Simulation summary

Task: estimate the r2SCAN+U result for Mn₂SrF₆ (P3̄1m, no. 162).
Answer: electron effective mass m* 0.54 m₀

Q: What does r2SCAN+rVV10 give for Sr₆As₂PI₃ (C2/m, no. 12)?
A: The electron effective mass m* is 0.43 m₀.

Q: What does r2SCAN+rVV10 give for CdPSe₂S (C2/m, no. 12)?
A: The electron effective mass m* is 0.26 m₀.

Q: What does r2SCAN give for SrZr4(AsO4)6 (R-3)?
A: The electron effective mass m* is 3.70 m₀.

Q: What does r2SCAN+rVV10 give for Pb₄GeTe₅ (I4, no. 79)?
A: The electron effective mass m* is 0.26 m₀.

Q: What does r2SCAN+U give for MgMnVP₂O₈F₂ (P1, no. 1)?
A: The electron effective mass m* is 5.10 m₀.

Q: What does r2SCAN+rVV10 give for HgPb₂I₄ (R3̄m, no. 166)?
A: The electron effective mass m* is 0.36 m₀.

Task: estimate the r2SCAN result for TlRbCs₂F₄ (P2/m, no. 10).
Answer: electron effective mass m* 0.66 m₀

Task: estimate the r2SCAN+rVV10 result for AlK₃P₂ (P1̄, no. 2).
Answer: electron effective mass m* 0.37 m₀

Task: estimate the r2SCAN result for BaLaMgNbO6 (F-43m).
Answer: electron effective mass m* 2.60 m₀

Task: estimate the r2SCAN result for Ag₃SeF (P2₁/c, no. 14).
Answer: electron effective mass m* 0.17 m₀

Task: estimate the r2SCAN result for RbRhP₂O₈ (C2/m, no. 12).
Answer: electron effective mass m* 3.30 m₀

Q: What does r2SCAN+rVV10 give for GeHTe (P1̄, no. 2)?
A: The electron effective mass m* is 0.14 m₀.

Task: estimate the r2SCAN+rVV10 result for WNaRbS₄ (P2₁/m, no. 11).
Answer: electron effective mass m* 1.10 m₀

Q: What does r2SCAN+rVV10 give for RbP₁₅ (P1̄, no. 2)?
A: The electron effective mass m* is 1.10 m₀.

Task: estimate the r2SCAN+rVV10 result for SnZrS₃ (Pnma, no. 62).
Answer: electron effective mass m* 0.85 m₀

Q: What does r2SCAN+rVV10 give for C14H12BrClN2O4 (P21)?
A: The electron effective mass m* is 13.00 m₀.

Q: What does r2SCAN+rVV10 give for C₄H₁₀N₂O (P2₁/c, no. 14)?
A: The electron effective mass m* is 5.30 m₀.

Q: What does r2SCAN give for ZrMgN₂ (I4₁/amd, no. 141)?
A: The electron effective mass m* is 0.29 m₀.

Q: What does r2SCAN give for La₂N₂Te (C2/c, no. 15)?
A: The electron effective mass m* is 0.50 m₀.

Task: estimate the r2SCAN+U+rVV10 result for CdMnH2F8 (C2/m).
Answer: electron effective mass m* 5.50 m₀

Q: What does r2SCAN+rVV10 give for aluminum thiophosphate (P1̄, no. 2)?
A: The electron effective mass m* is 1.20 m₀.

Q: What does r2SCAN+rVV10 give for ZnBa₂P₂ (Ibam, no. 72)?
A: The electron effective mass m* is 0.49 m₀.

Q: What does r2SCAN+rVV10 give for NaTl2PS4 (I-42m)?
A: The electron effective mass m* is 0.66 m₀.